Compound	Space group	System	Theory	DOS within ~0.2 eV of EF [states/eV per atom]
(11-20)-oriented Sn6InCu3Au2 surface	R-3, #148	d_slab = 11.2 Å	r2SCAN meta-GGA	0.321